Relaxed structures from a DFT study of these cases:
- tetrakis(dimethylamido)hafnium adsorbed on a full inhibitor layer of aniline (bound by aniline → C6H6N* + ½ H2; 2.7 per nm²) on bare W(110)
- the reaction [C6H5N]H* + Hf(NMe2)4 → [C6H5N]Hf(NMe2)3* + HNMe2 (Hf(NMe2)4 = tetrakis(dimethylamido)hafnium) at a full inhibitor layer of aniline (bound by aniline → C6H6N* + ½ H2; 2.7 per nm²) on bare W(110)
- the reaction Hf(NMe2)4 → C8H23HfN4* + H* (by C-H scission; Hf(NMe2)4 = tetrakis(dimethylamido)hafnium) at a full inhibitor layer of aniline (bound by aniline → C6H6N* + ½ H2; 2.7 per nm²) on bare W(110)
- the reaction Hf(NMe2)4 → Hf(NMe2)3* + NMe2* (Hf(NMe2)4 = tetrakis(dimethylamido)hafnium) at a full inhibitor layer of aniline (bound by aniline → C6H6N* + ½ H2; 2.7 per nm²) on bare W(110)
- tetrakis(dimethylamido)hafnium adsorbed on a full inhibitor layer of aniline (bound by aniline → C6H6N* + ½ H2; 2.7 per nm²), less one molecule per cell, on bare W(110)
- the reaction [C6H5N]H* + Hf(NMe2)4 → [C6H5N]Hf(NMe2)3* + HNMe2 (Hf(NMe2)4 = tetrakis(dimethylamido)hafnium) at a full inhibitor layer of aniline (bound by aniline → C6H6N* + ½ H2; 2.7 per nm²), less one molecule per cell, on bare W(110)
- the reaction Hf(NMe2)4 → C8H23HfN4* + H* (by C-H scission; Hf(NMe2)4 = tetrakis(dimethylamido)hafnium) at a full inhibitor layer of aniline (bound by aniline → C6H6N* + ½ H2; 2.7 per nm²), less one molecule per cell, on bare W(110)
- the reaction Hf(NMe2)4 → Hf(NMe2)3* + NMe2* (Hf(NMe2)4 = tetrakis(dimethylamido)hafnium) at a full inhibitor layer of aniline (bound by aniline → C6H6N* + ½ H2; 2.7 per nm²), less one molecule per cell, on bare W(110)

They can include metastable forms and reference structures, such as a clean host or a free molecule. Learned potentials proposed many of the starting structures, and made any amorphous part.

A slab (C26H42HfN7W84), relaxed in r2SCAN+rVV10 with the first 42 atoms held:
160
Lattice="12.9382 0 0 -5.9863 11.47 0 0 0 27.5" pbc="T T F"
W 3.862 0.273 6
W 11.586 0.819 6
W 6.373 1.365 6
W 1.159 1.912 6
W 8.883 2.458 6
W 3.669 3.004 6
W -1.545 3.55 6
W 6.179 4.096 6
W 0.965 4.643 6
W 8.69 5.189 6
W 3.476 5.735 6
W -1.738 6.281 6
W 5.986 6.827 6
W 0.772 7.374 6
W 8.497 7.92 6
W 3.283 8.466 6
W -1.931 9.012 6
W 5.793 9.558 6
W 0.579 10.104 6
W -4.635 10.651 6
W 3.09 11.197 6
W 0 0 8.235
W 7.724 0.546 8.235
W 2.51 1.092 8.235
W 10.235 1.639 8.235
W 5.021 2.185 8.235
W -0.193 2.731 8.235
W 7.531 3.277 8.235
W 2.317 3.823 8.235
W 10.042 4.37 8.235
W 4.828 4.916 8.235
W -0.386 5.462 8.235
W 7.338 6.008 8.235
W 2.124 6.554 8.235
W -3.09 7.101 8.235
W 4.635 7.647 8.235
W -0.579 8.193 8.235
W 7.145 8.739 8.235
W 1.931 9.285 8.235
W -3.283 9.832 8.235
W 4.441 10.378 8.235
W -0.772 10.924 8.235
W 3.874 0.279 10.439
W 0.75 7.39 10.445
W 3.284 8.442 10.449
W 0.592 10.106 10.429
W 3.116 11.164 10.423
W 11.59 0.834 10.457
W 6.361 1.362 10.466
W 1.148 1.921 10.525
W 8.891 2.465 10.49
W 3.645 3.009 10.478
W -1.551 3.568 10.473
W 6.206 4.08 10.474
W 0.967 4.649 10.502
W 8.692 5.176 10.479
W 3.459 5.74 10.484
W -1.754 6.29 10.478
W 5.991 6.811 10.464
W 8.484 7.917 10.478
W -1.923 9.034 10.461
W 5.805 9.546 10.513
W -4.632 10.659 10.494
W 7.851 0.511 12.608
W 10.269 1.667 12.601
W 4.852 4.855 12.638
W -3.102 7.195 12.608
W -0.614 8.244 12.622
W -3.287 9.839 12.615
W 4.413 10.404 12.583
W 2.64 1.057 12.709
W 5.035 2.156 12.657
W -0.172 2.743 12.658
W 7.529 3.235 12.717
W 10.055 4.337 12.725
W -0.49 5.555 12.67
W 7.314 6.006 12.721
W 2.028 6.546 12.665
W 4.621 7.61 12.715
W 7.089 8.745 12.689
W 1.932 9.236 12.666
W -0.687 10.93 12.698
W 12.809 0.011 12.835
W 2.286 3.884 12.82
H 8.994 5.762 13.615
N 6.257 2.106 14.38
N 1.069 3.055 14.406
N 2.633 5.525 14.398
C 6.585 0.7 14.558
C 4.001 5.956 14.59
C -5.076 10.337 14.624
C -3.71 10.977 14.594
C 1.083 1.652 14.653
H 10.367 4.332 14.679
C -1.536 4.9 14.677
C 0.055 9.755 14.712
C 2.43 10.499 14.715
C 7.998 0.43 14.774
C 2.351 0.968 14.83
C 4.956 4.886 14.822
H -2.549 7.509 14.784
C 1.486 9.418 14.841
C -0.414 11.143 14.838
C 6.365 5.257 14.884
C 6.77 6.627 14.925
C 4.345 7.335 14.893
C 5.744 7.675 14.864
C -0.168 1.034 15.007
H -0.897 4.07 15.027
H 7.879 9.295 14.961
H -0.619 8.996 15.125
H 3.452 10.31 15.065
H -2.94 10.41 15.126
C 6.712 11.1 15.084
H 6.046 2.601 15.247
H 0.849 3.627 15.225
H 2.073 5.455 15.247
H 8.596 1.154 15.313
H 11.947 1.659 15.328
H 7.052 4.535 15.314
H 5.993 8.611 15.347
H 4.598 4.012 15.359
H 3.625 7.992 15.361
H 1.739 8.553 15.446
H 3.06 1.375 15.547
H 7.662 6.867 15.487
H 5.857 10.611 15.532
H -1.267 11.387 15.462
N -1.561 5.88 15.736
C -2.579 6.875 15.721
H 9.356 6.437 15.782
H 9.834 2.879 16.135
H -2.446 7.57 16.555
H 10.39 1.343 16.82
H 2.888 3.624 16.89
H 2.905 6.095 16.993
C 10.156 2.393 17.061
H 1.391 6.94 17.341
N 1.243 4.837 17.431
Hf -0.81 4.908 17.387
H 1.487 2.749 17.52
N 11.29 3.073 17.635
C 2.074 3.665 17.63
C 1.997 6.068 17.612
H 9.297 2.372 17.751
H 12.182 1.416 18.611
H 2.539 3.655 18.627
H 9.56 5.211 18.614
H 2.324 6.195 18.655
C -1.165 2.413 18.834
N -1.468 6.043 18.933
H -3.394 6.899 19.147
H -0.36 2.992 19.305
C -2.877 5.935 19.266
H 0.268 7.062 19.528
H 10.979 2.292 19.585
H -1.223 8.004 19.681
C -0.791 6.997 19.781
H 9.911 5.604 20.304
H -0.865 6.717 20.842

A slab (C26H42HfN7W84), relaxed in r2SCAN+rVV10 with the first 42 atoms held:
160
Lattice="12.9382 0 0 -5.9863 11.47 0 0 0 27.5" pbc="T T F"
W 3.862 0.273 6
W 11.586 0.819 6
W 6.373 1.365 6
W 1.159 1.912 6
W 8.883 2.458 6
W 3.669 3.004 6
W -1.545 3.55 6
W 6.179 4.096 6
W 0.965 4.643 6
W 8.69 5.189 6
W 3.476 5.735 6
W -1.738 6.281 6
W 5.986 6.827 6
W 0.772 7.374 6
W 8.497 7.92 6
W 3.283 8.466 6
W -1.931 9.012 6
W 5.793 9.558 6
W 0.579 10.104 6
W -4.635 10.651 6
W 3.09 11.197 6
W 0 0 8.235
W 7.724 0.546 8.235
W 2.51 1.092 8.235
W 10.235 1.639 8.235
W 5.021 2.185 8.235
W -0.193 2.731 8.235
W 7.531 3.277 8.235
W 2.317 3.823 8.235
W 10.042 4.37 8.235
W 4.828 4.916 8.235
W -0.386 5.462 8.235
W 7.338 6.008 8.235
W 2.124 6.554 8.235
W -3.09 7.101 8.235
W 4.635 7.647 8.235
W -0.579 8.193 8.235
W 7.145 8.739 8.235
W 1.931 9.285 8.235
W -3.283 9.832 8.235
W 4.441 10.378 8.235
W -0.772 10.924 8.235
W 3.875 0.279 10.44
W 0.749 7.39 10.445
W 3.286 8.444 10.449
W 0.587 10.104 10.43
W 3.116 11.165 10.417
W 11.59 0.835 10.455
W 6.359 1.367 10.467
W 1.155 1.919 10.526
W 8.89 2.467 10.485
W 3.647 3.013 10.485
W -1.547 3.567 10.469
W 6.202 4.085 10.464
W 0.967 4.646 10.504
W 8.688 5.177 10.472
W 3.458 5.741 10.492
W -1.76 6.287 10.466
W 5.994 6.813 10.468
W 8.485 7.917 10.479
W -1.925 9.033 10.469
W 5.808 9.545 10.515
W -4.629 10.658 10.499
W 7.84 0.507 12.575
W 10.27 1.67 12.601
W 4.861 4.856 12.636
W -0.456 5.555 12.63
W -3.117 7.159 12.608
W -0.6 8.251 12.63
W -3.283 9.85 12.618
W 4.403 10.408 12.586
W 2.64 1.071 12.708
W 5.048 2.151 12.661
W -0.157 2.731 12.661
W 7.539 3.267 12.741
W 10.051 4.37 12.73
W 7.343 6.009 12.715
W 2.051 6.554 12.671
W 4.628 7.612 12.724
W 7.087 8.737 12.696
W 1.93 9.233 12.665
W -0.688 10.929 12.712
W 12.791 0.004 12.831
W 2.268 3.904 12.864
H 9.181 3.11 13.844
N 6.289 2.137 14.383
N 2.644 5.564 14.424
N 0.991 3.092 14.454
H -0.6 5.273 14.536
C 6.638 0.739 14.559
C -1.732 4.894 14.646
C 4.022 5.969 14.59
C -5.067 10.355 14.615
C 2.488 10.531 14.646
C -3.717 11.027 14.589
C 8.057 0.468 14.728
C 1.02 1.687 14.664
H -3.502 7.004 14.664
C 0.112 9.799 14.75
C 2.303 1.02 14.824
C 4.949 4.872 14.818
C 5.819 7.637 14.85
C 1.543 9.451 14.835
C 6.366 5.205 14.864
C 6.819 6.56 14.922
C 4.403 7.338 14.894
C -0.356 11.183 14.853
C -0.213 1.028 15.009
H -1.55 3.883 15.045
H -1.838 7.626 15.035
H 7.91 9.315 14.956
H 3.518 10.348 14.985
H -2.933 10.485 15.128
C 6.704 11.092 15.079
H 6.038 2.613 15.25
H 0.605 3.624 15.239
H -0.551 9.062 15.206
H 8.68 1.183 15.255
H 11.877 1.622 15.333
H 7.037 4.464 15.281
H 2.097 5.553 15.28
H 6.089 8.561 15.347
H 4.57 4.014 15.367
C -2.664 7.012 15.425
H 3.711 8.004 15.395
H 3.001 1.438 15.546
H 7.703 6.748 15.52
H 1.811 8.611 15.469
H 5.865 10.579 15.53
H -1.207 11.434 15.48
N -2.268 5.684 15.735
H -3.096 7.521 16.293
H 8.576 3.293 16.378
H 2.116 4.524 17.101
H 1.171 2.309 17.336
H 8.636 1.838 17.388
C 8.619 2.937 17.41
H 1.103 5.959 17.352
N 0.103 4.12 17.615
Hf -1.818 4.897 17.565
C 1.294 4.94 17.707
H -0.605 7.5 17.65
H -0.486 2.121 17.921
H 7.689 3.236 17.918
C 0.404 2.75 17.992
N 9.789 3.469 18.069
H -1.803 8.528 18.434
C -1.185 7.628 18.574
H 1.674 5.016 18.738
N -1.999 6.459 18.844
H 0.788 2.683 19.023
H 10.161 1.824 19.356
C 9.997 2.911 19.39
H -0.472 7.837 19.384
H 10.883 3.355 19.866
H -3.503 7.496 19.903
C -2.83 6.633 20.013
H 9.143 3.099 20.057
H 9.489 5.749 20.177
H -2.231 6.803 20.92

A slab (C26H42HfN7W84), relaxed in r2SCAN+rVV10 with the first 42 atoms held:
160
Lattice="12.9382 0 0 -5.9863 11.47 0 0 0 27.5" pbc="T T F"
W 3.862 0.273 6
W 11.586 0.819 6
W 6.373 1.365 6
W 1.159 1.912 6
W 8.883 2.458 6
W 3.669 3.004 6
W -1.545 3.55 6
W 6.179 4.096 6
W 0.965 4.643 6
W 8.69 5.189 6
W 3.476 5.735 6
W -1.738 6.281 6
W 5.986 6.827 6
W 0.772 7.374 6
W 8.497 7.92 6
W 3.283 8.466 6
W -1.931 9.012 6
W 5.793 9.558 6
W 0.579 10.104 6
W -4.635 10.651 6
W 3.09 11.197 6
W 0 0 8.235
W 7.724 0.546 8.235
W 2.51 1.092 8.235
W 10.235 1.639 8.235
W 5.021 2.185 8.235
W -0.193 2.731 8.235
W 7.531 3.277 8.235
W 2.317 3.823 8.235
W 10.042 4.37 8.235
W 4.828 4.916 8.235
W -0.386 5.462 8.235
W 7.338 6.008 8.235
W 2.124 6.554 8.235
W -3.09 7.101 8.235
W 4.635 7.647 8.235
W -0.579 8.193 8.235
W 7.145 8.739 8.235
W 1.931 9.285 8.235
W -3.283 9.832 8.235
W 4.441 10.378 8.235
W -0.772 10.924 8.235
W 3.873 0.272 10.438
W 0.753 7.399 10.439
W 3.282 8.447 10.447
W 0.577 10.093 10.437
W 3.119 11.167 10.412
W 11.589 0.833 10.465
W 6.353 1.374 10.453
W 1.153 1.919 10.53
W 8.892 2.463 10.487
W 3.646 3.017 10.483
W -1.554 3.544 10.453
W 6.209 4.088 10.464
W 0.967 4.64 10.488
W 8.695 5.186 10.469
W 3.466 5.745 10.479
W -1.759 6.29 10.483
W 5.997 6.819 10.464
W 8.486 7.913 10.482
W -1.933 9.017 10.5
W 5.805 9.551 10.512
W -4.629 10.659 10.498
W 7.818 0.524 12.514
W -0.422 5.482 12.528
W 5.05 2.151 12.641
W 4.858 4.868 12.635
W 2.074 6.561 12.643
W -3.301 9.852 12.609
W 4.392 10.418 12.586
W 2.646 1.086 12.694
W 10.237 1.705 12.651
W -0.201 2.764 12.7
W 7.545 3.282 12.742
W 10.013 4.32 12.72
W 7.373 6.021 12.69
W -3.042 7.04 12.728
W 4.634 7.624 12.715
W -0.658 8.266 12.738
W 7.104 8.746 12.68
W 1.898 9.214 12.673
W -0.693 10.929 12.722
W 12.8 0.019 12.821
W 2.286 3.919 12.844
N 6.339 2.164 14.348
N 1.022 3.119 14.424
N 2.649 5.615 14.432
C 6.708 0.775 14.522
N -1.801 7.447 14.51
C 2.583 10.576 14.528
C 8.135 0.511 14.632
H -0.437 5.758 14.619
C 4.036 6.003 14.582
C -5.019 10.395 14.633
C -3.678 11.09 14.585
C 1.051 1.722 14.657
C 6.373 5.204 14.734
C 2.335 1.076 14.811
C 4.946 4.89 14.797
C 6.868 6.559 14.842
C 5.872 7.644 14.807
C 1.652 9.505 14.834
C 0.227 9.846 14.79
H 3.635 10.415 14.84
C 4.449 7.366 14.881
C -0.268 11.22 14.853
C -0.173 1.061 15.001
H 7.948 9.368 14.999
H 8.764 1.245 15.121
H 7.04 4.435 15.117
H -3.197 8.87 15.143
H -2.87 10.61 15.129
C 6.746 11.127 15.077
H 6.043 2.622 15.212
H 0.637 3.654 15.188
C -0.988 6.498 15.229
H 11.919 1.661 15.308
H 2.128 5.603 15.306
H 6.159 8.564 15.305
H -0.405 9.117 15.274
H 4.584 4.051 15.388
H 7.757 6.715 15.443
H 3.782 8.045 15.397
H 3.036 1.501 15.525
H 1.952 8.688 15.483
H 5.911 10.612 15.532
H -1.099 11.468 15.511
C -2.535 8.14 15.573
H -0.219 7.013 15.831
H -1.596 5.921 15.949
Hf 10.068 3.901 16.134
H -3.145 7.41 16.117
H 0.387 4.94 16.297
H -1.877 8.634 16.308
H 9.414 0.139 16.86
N 9.198 2.237 16.917
H 10.938 1.038 17.01
H 7.331 1.271 17.07
H 7.248 3.036 17.057
H 7.112 5.029 17.06
N -1.125 3.786 17.227
C 0.19 4.391 17.213
C 9.89 1.02 17.309
H 0.986 3.642 17.345
N 9.199 5.329 17.342
C 7.834 2.187 17.409
C 7.81 5.501 17.744
H 7.543 6.567 17.779
H 0.298 5.115 18.037
H -1.873 6.04 18.072
C -2.935 6.067 18.312
H -3.245 7.121 18.35
H 9.856 0.884 18.4
H 7.807 2.196 18.509
C -1.294 3.222 18.57
H -0.641 2.352 18.723
H 10.616 2.923 18.758
H 7.643 5.092 18.752
H -1.025 3.971 19.326
H 9.872 5.66 19.326

A slab (C26H42HfN7W84), relaxed in r2SCAN+rVV10 with the first 42 atoms held:
160
Lattice="12.9382 0 0 -5.9863 11.47 0 0 0 27.5" pbc="T T F"
W 3.862 0.273 6
W 11.586 0.819 6
W 6.373 1.365 6
W 1.159 1.912 6
W 8.883 2.458 6
W 3.669 3.004 6
W -1.545 3.55 6
W 6.179 4.096 6
W 0.965 4.643 6
W 8.69 5.189 6
W 3.476 5.735 6
W -1.738 6.281 6
W 5.986 6.827 6
W 0.772 7.374 6
W 8.497 7.92 6
W 3.283 8.466 6
W -1.931 9.012 6
W 5.793 9.558 6
W 0.579 10.104 6
W -4.635 10.651 6
W 3.09 11.197 6
W 0 0 8.235
W 7.724 0.546 8.235
W 2.51 1.092 8.235
W 10.235 1.639 8.235
W 5.021 2.185 8.235
W -0.193 2.731 8.235
W 7.531 3.277 8.235
W 2.317 3.823 8.235
W 10.042 4.37 8.235
W 4.828 4.916 8.235
W -0.386 5.462 8.235
W 7.338 6.008 8.235
W 2.124 6.554 8.235
W -3.09 7.101 8.235
W 4.635 7.647 8.235
W -0.579 8.193 8.235
W 7.145 8.739 8.235
W 1.931 9.285 8.235
W -3.283 9.832 8.235
W 4.441 10.378 8.235
W -0.772 10.924 8.235
W 3.872 0.271 10.442
W 0.752 7.4 10.442
W 3.281 8.447 10.448
W 0.575 10.092 10.443
W 3.118 11.165 10.411
W 11.589 0.833 10.466
W 6.352 1.374 10.453
W 1.153 1.921 10.533
W 8.89 2.46 10.484
W 3.647 3.016 10.483
W -1.554 3.545 10.454
W 6.207 4.089 10.462
W 0.969 4.64 10.485
W 8.697 5.183 10.473
W 3.466 5.745 10.479
W -1.759 6.292 10.476
W 5.998 6.819 10.465
W 8.485 7.916 10.481
W -1.932 9.019 10.504
W 5.806 9.55 10.509
W -4.627 10.66 10.499
W 7.815 0.522 12.512
W -0.427 5.477 12.517
W 10.227 1.701 12.647
W 5.055 2.151 12.639
W 4.855 4.871 12.633
W 2.074 6.564 12.641
W -3.301 9.861 12.625
W 4.394 10.416 12.58
W 2.645 1.09 12.704
W -0.201 2.766 12.701
W 7.551 3.286 12.743
W 9.992 4.318 12.7
W 7.373 6.024 12.704
W -3.047 7.055 12.706
W 4.63 7.627 12.711
W 7.107 8.745 12.676
W 1.9 9.218 12.683
W -0.697 10.92 12.731
W 12.803 0.018 12.81
W 2.289 3.92 12.842
W -0.648 8.251 12.753
N 6.361 2.179 14.336
N 1.035 3.141 14.424
N 2.629 5.617 14.433
C 6.752 0.8 14.534
N -1.783 7.377 14.501
C 2.607 10.579 14.538
C 8.183 0.527 14.622
H -0.427 5.665 14.589
C 4.012 6.015 14.585
C -3.665 11.104 14.607
C 1.047 1.738 14.661
C 6.348 5.238 14.745
C -4.995 10.396 14.651
C 2.33 1.092 14.823
C 4.924 4.909 14.801
C 6.846 6.595 14.839
C 5.84 7.67 14.81
C 0.241 9.871 14.816
C 4.422 7.378 14.882
C 1.663 9.521 14.851
H 3.654 10.409 14.858
C -0.233 11.249 14.864
C -0.185 1.064 14.977
H 7.981 9.373 15.029
H 8.856 1.225 15.123
C 6.759 11.127 15.061
H 6.058 2.637 15.194
H 0.778 3.712 15.221
H 6.985 4.458 15.166
C -1.124 6.286 15.194
H -3.018 8.928 15.173
H -2.856 10.642 15.165
H 11.877 1.622 15.273
H 2.093 5.625 15.301
H 6.124 8.595 15.299
H -0.397 9.144 15.3
H 4.567 4.066 15.388
H 3.747 8.063 15.377
H 4.92 0.04 15.515
H 3.032 1.526 15.531
H 7.725 6.756 15.45
H 1.956 8.698 15.495
H 5.921 10.61 15.509
H -1.863 5.596 15.629
C -2.492 8.079 15.575
H -0.893 3.716 15.839
H -0.485 6.675 16.007
H -3.224 7.402 16.032
Hf 9.026 3.726 16.246
H -1.817 8.42 16.378
C -0.918 3.496 16.906
H -0.225 2.668 17.107
H 7.455 0.361 17.159
N 7.729 2.459 17.166
H 6.585 5.636 17.202
H 9.135 0.884 17.331
H 5.68 1.969 17.261
N 10.668 3.154 17.278
H 6.024 3.706 17.264
N 8.695 5.428 17.346
H -0.549 4.374 17.464
C 8.107 1.122 17.607
C 6.381 2.74 17.619
C 7.421 5.953 17.82
H 7.426 7.053 17.808
H -2.207 5.683 17.886
C 9.733 5.96 18.22
H -3.251 7.057 18.252
H 8.019 1.039 18.701
H 6.317 2.743 18.718
C 10.619 2.767 18.68
H 11.123 1.804 18.842
H 7.231 5.639 18.857
H 9.592 2.687 19.032
H -1.806 3.514 19.301
H 9.606 5.604 19.253

A slab (C26H42HfN7W84), relaxed in r2SCAN+rVV10 with the first 42 atoms held:
160
Lattice="12.9382 0 0 -5.9863 11.47 0 0 0 27.5" pbc="T T F"
W 3.862 0.273 6
W 11.586 0.819 6
W 6.373 1.365 6
W 1.159 1.912 6
W 8.883 2.458 6
W 3.669 3.004 6
W -1.545 3.55 6
W 6.179 4.096 6
W 0.965 4.643 6
W 8.69 5.189 6
W 3.476 5.735 6
W -1.738 6.281 6
W 5.986 6.827 6
W 0.772 7.374 6
W 8.497 7.92 6
W 3.283 8.466 6
W -1.931 9.012 6
W 5.793 9.558 6
W 0.579 10.104 6
W -4.635 10.651 6
W 3.09 11.197 6
W 0 0 8.235
W 7.724 0.546 8.235
W 2.51 1.092 8.235
W 10.235 1.639 8.235
W 5.021 2.185 8.235
W -0.193 2.731 8.235
W 7.531 3.277 8.235
W 2.317 3.823 8.235
W 10.042 4.37 8.235
W 4.828 4.916 8.235
W -0.386 5.462 8.235
W 7.338 6.008 8.235
W 2.124 6.554 8.235
W -3.09 7.101 8.235
W 4.635 7.647 8.235
W -0.579 8.193 8.235
W 7.145 8.739 8.235
W 1.931 9.285 8.235
W -3.283 9.832 8.235
W 4.441 10.378 8.235
W -0.772 10.924 8.235
W 3.871 0.28 10.442
W 0.757 7.401 10.44
W 3.287 8.445 10.448
W 0.592 10.104 10.434
W 3.113 11.166 10.421
W 11.592 0.847 10.464
W 6.354 1.363 10.467
W 8.882 2.453 10.477
W 3.635 3.013 10.488
W -1.549 3.556 10.457
W 6.202 4.08 10.471
W 0.961 4.641 10.508
W 8.69 5.172 10.461
W 3.459 5.738 10.49
W -1.747 6.294 10.46
W 6 6.812 10.464
W 8.493 7.914 10.479
W -1.922 9.032 10.473
W 5.807 9.55 10.508
W -4.628 10.661 10.495
W 1.151 1.928 10.554
W 7.848 0.52 12.603
W 10.255 1.692 12.593
W 10.019 4.358 12.611
W 4.841 4.868 12.63
W -0.431 5.524 12.567
W -3.088 7.126 12.609
W -0.613 8.241 12.643
W -3.277 9.817 12.618
W 4.409 10.409 12.576
W 2.629 1.063 12.703
W 5.022 2.164 12.659
W 7.521 3.262 12.711
W 7.365 5.986 12.71
W 2.063 6.546 12.668
W 4.635 7.632 12.708
W 7.102 8.721 12.696
W 1.93 9.241 12.671
W -0.689 10.935 12.706
W 12.788 0.015 12.791
W -0.176 2.808 12.789
W 2.259 3.905 12.945
N 6.279 2.137 14.369
N 2.661 5.616 14.469
C 6.599 0.729 14.558
N 0.987 3.123 14.647
C 4.041 6.029 14.593
C -5.159 10.339 14.557
C -3.807 10.991 14.557
C 0.975 1.704 14.736
C 0.056 9.787 14.73
C 2.433 10.512 14.717
C 8.013 0.449 14.769
C 2.23 0.97 14.805
C 4.997 4.96 14.81
C 5.821 7.722 14.838
C -0.406 11.176 14.844
C 6.411 5.304 14.878
C 6.839 6.663 14.914
C 4.41 7.4 14.875
H 7.816 9.305 14.911
C 1.483 9.437 14.853
C -0.275 1.039 14.973
H -0.983 4.763 15.025
C 6.605 11.094 14.991
H -0.632 9.041 15.14
H 3.452 10.318 15.071
H -3.033 10.435 15.102
H 6.083 2.639 15.235
H 8.618 1.168 15.312
H 11.813 1.627 15.297
H 7.08 4.571 15.318
H 2.101 5.793 15.31
H 6.062 8.648 15.343
H 4.636 4.101 15.352
H 9.719 4.54 15.395
H -2.162 6.713 15.4
H 7.759 6.886 15.442
H 3.711 8.063 15.368
H 2.95 1.322 15.523
H 1.735 8.578 15.469
H 5.761 10.599 15.452
H -1.264 11.426 15.46
H 4.039 2.573 16.046
N -1.219 4.914 16.027
H -0.512 6.897 16.036
H 10.559 3.145 16.125
C 10.425 4.224 16.18
C -1.453 6.362 16.163
Hf 0.91 3.738 16.754
C 3.953 2.548 17.132
H 9.993 4.475 17.149
H 3.491 5.409 17.075
H -1.864 6.574 17.15
H 0.68 0.843 17.519
H 4.251 1.539 17.465
H 4.706 3.247 17.54
N 1.43 5.6 17.521
H 2.968 7.055 17.461
N 2.622 2.884 17.566
C 2.819 5.991 17.705
H 11.912 0.634 17.95
N -0.343 2.638 17.936
C -0.119 1.221 18.159
H 0.586 7.45 18.158
C 0.617 6.383 18.432
H -0.408 6.022 18.471
H 3.139 5.857 18.749
H 10.665 2.659 18.809
H -1.446 4.222 18.776
C -1.292 3.149 18.899
C 2.607 2.839 19.024
H 0.164 1.023 19.204
H 2.809 1.823 19.395
H 1.644 3.156 19.427
H 3.381 3.496 19.449
H 1.022 6.327 19.454
H -0.944 2.981 19.931

A slab (C24H35HfN6W84), relaxed in r2SCAN+rVV10 with the first 42 atoms held:
150
Lattice="12.9382 0 0 -5.9863 11.47 0 0 0 27.5" pbc="T T F"
W 3.862 0.273 6
W 11.586 0.819 6
W 6.373 1.365 6
W 1.159 1.912 6
W 8.883 2.458 6
W 3.669 3.004 6
W -1.545 3.55 6
W 6.179 4.096 6
W 0.965 4.643 6
W 8.69 5.189 6
W 3.476 5.735 6
W -1.738 6.281 6
W 5.986 6.827 6
W 0.772 7.374 6
W 8.497 7.92 6
W 3.283 8.466 6
W -1.931 9.012 6
W 5.793 9.558 6
W 0.579 10.104 6
W -4.635 10.651 6
W 3.09 11.197 6
W 0 0 8.235
W 7.724 0.546 8.235
W 2.51 1.092 8.235
W 10.235 1.639 8.235
W 5.021 2.185 8.235
W -0.193 2.731 8.235
W 7.531 3.277 8.235
W 2.317 3.823 8.235
W 10.042 4.37 8.235
W 4.828 4.916 8.235
W -0.386 5.462 8.235
W 7.338 6.008 8.235
W 2.124 6.554 8.235
W -3.09 7.101 8.235
W 4.635 7.647 8.235
W -0.579 8.193 8.235
W 7.145 8.739 8.235
W 1.931 9.285 8.235
W -3.283 9.832 8.235
W 4.441 10.378 8.235
W -0.772 10.924 8.235
W 3.871 0.276 10.44
W 0.756 7.399 10.443
W 3.29 8.442 10.448
W 0.592 10.105 10.426
W 3.12 11.164 10.421
W 11.593 0.842 10.469
W 6.354 1.365 10.46
W 1.153 1.921 10.537
W 8.884 2.454 10.473
W 3.637 3.013 10.484
W -1.554 3.564 10.457
W 6.204 4.082 10.472
W 0.957 4.647 10.511
W 8.688 5.174 10.463
W 3.458 5.74 10.493
W -1.751 6.299 10.461
W 5.997 6.812 10.468
W 8.491 7.913 10.485
W -1.925 9.034 10.473
W 5.809 9.547 10.513
W -4.629 10.659 10.498
W 7.847 0.524 12.577
W 10.247 1.686 12.605
W 10.02 4.357 12.627
W 4.848 4.856 12.637
W -0.458 5.546 12.615
W -3.092 7.128 12.611
W -0.606 8.246 12.631
W -3.282 9.829 12.633
W 4.416 10.402 12.585
W 2.643 1.063 12.696
W 5.037 2.154 12.655
W -0.218 2.805 12.736
W 7.524 3.264 12.713
W 7.363 5.988 12.721
W 2.056 6.543 12.678
W 4.64 7.609 12.726
W 7.104 8.729 12.694
W 1.939 9.233 12.664
W -0.679 10.936 12.698
W 12.805 0.018 12.812
W 2.246 3.898 12.883
N 6.292 2.112 14.369
N 2.661 5.577 14.448
C 6.641 0.711 14.545
N 0.917 3.074 14.487
C 4.046 5.969 14.6
C -5.027 10.322 14.6
C -3.698 11.028 14.589
C 8.058 0.446 14.741
C 0.993 1.691 14.704
C 0.136 9.761 14.668
C 2.502 10.518 14.672
C 2.291 1.025 14.803
C 4.973 4.872 14.82
C 5.866 7.624 14.838
C 1.566 9.432 14.822
C -0.354 11.143 14.821
C 6.394 5.19 14.866
C 6.859 6.54 14.917
C 4.444 7.337 14.893
C -0.209 0.973 15.018
H 7.975 9.292 14.962
H 3.527 10.339 15.025
C 6.725 11.038 15.047
H -0.538 8.991 15.057
H -2.911 10.513 15.145
H 6.065 2.595 15.239
H 8.673 1.166 15.271
H 11.843 1.529 15.304
H 7.052 4.439 15.289
H 2.133 5.554 15.322
H -2.807 6.431 15.347
H 6.143 8.546 15.333
H 4.596 4.009 15.359
H 3.768 8.005 15.411
H 1.827 8.578 15.436
H 2.999 1.441 15.511
H 9.36 4.501 15.47
H 7.77 6.735 15.473
H 5.896 10.509 15.497
H -1.18 11.366 15.491
Hf -0.567 4.276 15.607
H -2.125 7.965 15.875
H 8.723 2.994 16.105
N -0.852 6.284 16.124
C -2.168 6.889 16.112
H 2.572 3.399 16.198
C 9.433 3.808 16.318
N 10.781 3.309 16.476
H 0.071 8.102 16.708
H 1.029 6.64 17.005
C 0.017 7.047 17
N 0.796 3.989 17.127
H -2.674 6.797 17.088
H 10.22 1.414 17.229
C 2.171 3.551 17.197
H 9.074 4.329 17.221
C 10.833 2.29 17.503
H 11.857 1.948 17.661
H 2.801 4.298 17.708
H 2.275 2.611 17.764
H -0.352 7.035 18.038
H 10.445 2.661 18.464
C 0.317 4.276 18.47
H -0.717 4.629 18.454
H 0.929 5.045 18.963
H 0.356 3.378 19.105
